- Zr3ScB2C4 (Amm2): r²SCAN density of states N(E) averaged over approximately E$_F$ ± 0.4 eV 0.255 states/eV per atom, excess enthalpy over a mechanical mixture of I4/mmm Sc$_2$BC$_2$ and I4/mmm Zr$_2$BC$_2$ -22.17 meV/atom
- CoPtAl2 (P4/mmm): PBE density of states N(E) averaged over approximately E$_F$ ± 0.4 eV 0.385 states/eV per atom, spin polarisation near the Fermi level 8.58 %, maximum site-projected spin moment 0.805 μB
- Al3 Au1 Co1 (P3m1), neutral aluminum vacancy (9-fold site), 30 atoms per supercell: PBE density of states N(E) averaged over approximately E$_F$ ± 0.4 eV 0.357 states/eV per atom
- Cd1 Se1 Sn2 Te2 (P3m1), substitutional arsenic impurity at the selenium site, substituted fraction x = 1/4: PBE (remark: doubtful) density of states N(E) averaged over approximately E$_F$ ± 0.4 eV 0.248 states/eV per atom